hexagonal ordered Si0.5Ge0.5 (space group P6_3/mmc, #194) by PET-OMAD-S (machine-learned potential) -> energy relative to the I-4m2 structure 57.00 meV/atom